Computed values

Compound  Symmetry  Case  Functional  Remark  Result
CuGeP2  No. 122  -  r2SCAN+rVV10  -  average DOS within approximately ±0.2 eV of the Fermi level 0.490 states/eV per atom
VWN  No. 157  -  DFT-LDA  -  average DOS within approximately ±0.2 eV of the Fermi level 0.739 states/eV per atom
NbVN2  No. 44  -  DFT (PBEsol)  -  average DOS within approximately ±0.2 eV of the Fermi level 0.159 states/eV per atom; average band velocity magnitude at E_F 2.664 10⁵ m/s; G_VRH 234.1 GPa; VRH Young's modulus 571.6 GPa; ħω_p (directional average) 1.667 eV; product of resistivity and electron mean free path, averaged over directions 49.37 10⁻¹⁶ Ω m²
nickel digermanide  No. 225  -  DFT-LDA  -  average DOS within approximately ±0.2 eV of the Fermi level 0.370 states/eV per atom; average band velocity magnitude at E_F 8.031 10⁵ m/s; G_VRH 34.27 GPa; VRH Young's modulus 94.34 GPa; C11 175.2 GPa; C12 103.0 GPa
TiGeSi  No. 65  lattice parameters set to WGeSi values  r2SCAN meta-GGA  -  average DOS within approximately ±0.2 eV of the Fermi level 0.752 states/eV per atom; ħω_p (directional average) 5.904 eV; product of resistivity and electron mean free path, averaged over directions 7.968 10⁻¹⁶ Ω m²
AlNi2Cu3  P6/mmm  -  HSE12s  doubtful: the k-mesh, or the interpolation on it, may be too coarse  average DOS within approximately ±0.2 eV of the Fermi level 0.329 states/eV per atom
HfNiSi2  No. 31  -  HSE12s  -  average DOS within approximately ±0.2 eV of the Fermi level 0.209 states/eV per atom
NaDyS2  No. 166  -  TM  -  average DOS within approximately ±0.2 eV of the Fermi level 1.580 states/eV per atom; average band velocity magnitude at E_F 0.532 10⁵ m/s; spin polarization near E_F -99.40 %; largest single-site spin moment (m_max) 4.706 μ_B